With r²SCAN, we obtain for Ni3ZnB in Pmma a mean net atomic charge of Ni from Bader analysis of -0.03 e, a mean net atomic charge of Zn from Bader analysis of 0.27 e and a mean net atomic charge of B from Bader analysis of -0.17 e. Calculations on monoclinic Ca<sub>5</sub>Au<sub>6</sub>Si<sub>4</sub> in Cm with r²SCAN yield a DOS at the Fermi level (SOC included) of 0.36 per eV per atom. Calculations on triclinic BaCu<sub>2</sub>SnSe<sub>3</sub>S in P1 with r2SCAN + spin-orbit coupling yield a magnitude of the valence-band spin splitting of 4 meV, a VB spin-splitting coefficient α of 0.16 eV Å, a CB spin splitting of 0.00 meV and a k-linear conduction-band spin-splitting coefficient of 0.21 eV Å. With r²SCAN, we obtain for orthorhombic Y<sub>4</sub>BS<sub>3</sub> in Cmmm a mean net atomic charge of Y from Bader analysis of 1.77 e, a mean net atomic charge of B from Bader analysis of -2.38 e and a mean net atomic charge of S from Bader analysis of -1.57 e. Calculations on monoclinic Ca<sub>2</sub>NiTa<sub>2</sub>O<sub>8</sub> in C2/c with r2SCAN+U yield a Weiss constant θ of 8.0 K. With r²SCAN, we obtain for monoclinic CrCoP<sub>2</sub> in P2<sub>1</sub>/m a Co–P nearest-neighbor distance of 2.26 angstrom and a Cr–P nearest-neighbor distance of 2.39 angstrom. Calculations on monoclinic Li<sub>5</sub>GeP<sub>3</sub> in P2<sub>1</sub>/c with r²SCAN yield a formation energy from the elements of -0.65 eV per atom. With r²SCAN, we obtain for orthorhombic Sr<sub>6</sub>Zn<sub>5</sub>Al in Cmmm an ε″ (interband, 3 eV) of 4.0 and an ε″ (interband, 5 eV) of 4.6.